Calculated properties

r²SCAN+rVV10 gives Ag2S (Cmcm) a formation energy per atom of -0.11 eV per atom. When Ag2S (rhombic, P21/c) is measured, the formation enthalpy is -32 kJ/mol, or -0.111 eV/atom (298 K).
DFT-r2SCAN gives Ru: the Ru(0001) surface with 2 Cl and 1 Cu added, and 1 Ru removed, structure 14f421 an E − E_initial of -0.32 eV.
VASP (PBEsol with hybrid band edges) gives silver-doped SnSe with a dopant concentration of 10^15.6 cm⁻³, annealed at 250 °C after growth at 300 °C, an anion share of 1 and a hydrogen partial pressure of 10^0 bar (remark: an upper limit) a log10 of the number of compensating elementary charges per cm³ of 12.
DFT-r2SCAN gives MgPt2Sb (110) (Fm-3m, No. 225) a surface energy σ of 0.68 J m⁻².